Calculations on Zn3Ta2O8 (C2/c) with SevenNet-0 (machine-learned potential) yield an enthalpy of formation of -2.2 eV per atom.